Simulation summary

the reaction Ti(N(CH3)2)2N* → Ti(N(CH3)2)2* + N* on N/Ti-terminated TiN(100) was studied in rev-vdW-DF2 (remark: this method puts whole depositions too far uphill), where its reaction energy (each species adsorbed separately) equals 2.90 eV.
A vacancy of Ga next to interstitial H in zinc-blende GaP (F-43m) (in its lowest form at each charge) was studied in r2SCAN (remark: not checked against measurements), where its transition level above valence band (-1/-2) equals 0.59 eV, its pressure coefficient of the transition level's height above the valence band (-1/-2) equals -9 meV/GPa and its pressure coefficient of the transition level's depth below the conduction band (-1/-2) equals -10 meV/GPa.
the aqueous oxidation of the Si-Si bond of Si(OH)-Si under the dimer of a nine-atom cage cut from Si(100) and capped with H (a cluster model of silicon) by peracetic acid (3 further explicit waters, etchant at 1 mol/L, multistep oxidation) was studied in PBE0-D3(BJ)/SMD//B3LYP-D4 (remark: this method missed its lab check), where its Gibbs energy of the reactant complex relative to the separated reactants (25 °C) equals 10.6 kJ/mol, its Gibbs energy of the first transition state relative to the separated reactants (Si-O forms and 2 H transfers, 25 °C) equals 72.5 kJ/mol, its Gibbs energy of the intermediate relative to the separated reactants (adduct, 25 °C) equals 69.3 kJ/mol, its Gibbs energy of the second transition state relative to the separated reactants (Si-O forms, Si-Si breaks and O-O breaks, 25 °C) equals 71.5 kJ/mol and its Gibbs energy of the product complex relative to the separated reactants (25 °C) equals -476.4 kJ/mol.
Σ3 [1-10] tilt ATGB in fcc Au with (77-5) and (-1 -1 11) terminating planes was studied in PBEsol (remark: not checked against measurements; the work of separation may be too high; may not be converged), where its work of separation equals 1.83 J/m².
The reaction [C4H11O3Si]H* + HfCl4 → [C4H11O3Si]HfCl3* + HCl at a full inhibitor layer of butyltrihydroxysilane (bound by Si(nBu)(OH)3 → SiC4H11O3* + ½ H2; 5.4 per nm²) on bare tungsten(110) (1.48 nm² cell, gas at 10 Pa) was studied in transition-state theory on optB88-vdW//r²SCAN+rVV10 (remark: not checked against measurements; a product has no bond to the surface, and might desorb; from a constrained structure, not a true saddle; the separated products may be too high; with estimated vibrations), where its log10 of the net rate per site in s⁻¹, ignoring competing reactions (150 °C) equals -16.7, its log10 of the net rate per site in s⁻¹, ignoring competing reactions (250 °C) equals -13.8 and its log10 of the net rate per site in s⁻¹, ignoring competing reactions (350 °C) equals -11.7.
A Zn atom (bonded to 4 O; 3.07 Å from the defect) at interstitial H (charge +1; as a hydroxyl; nearest metals Zn at 2.3 Å, In at 2.5 Å, Zn at 2.8 Å, In at 2.9 Å and Zn at 3.1 Å) in amorphous InGaZnO4 generated with a cooling rate of 270 K/ps was studied in r2SCAN (remark: not checked against measurements; a learned potential made the glass; without the cell's charged background, about 0.2 eV higher per unit of positive charge; with the core hole its sign may differ), where its initial-state Zn 1s binding-energy shift (relative to its element's mean in the defect-free film) equals 0.18 eV and its initial-state Zn 1s binding-energy shift (relative to the same atom without the defect) equals 0.15 eV.
Within r2SCAN, cleavage through a sheet of interstitial O in the (111) plane of Cu (Fm-3m) (4.52 O per nm² or 1 per 4 primitive cells of the plane, neutral cell, cut between atomic planes 2.06 Å apart, with O on the relaxed surface after cleaving) is found to have a Bader charge of O of -0.96 e, a shortest O-Cu distance of 1.858 Å and a height of O above the outermost host atom of 1.08 Å.
Interstitial F in HfZrO4 (Cmmm) was studied in r²SCAN with HSE06 band edges (remark: a lower state may be missing), where its lowest stable charge equals -1 e.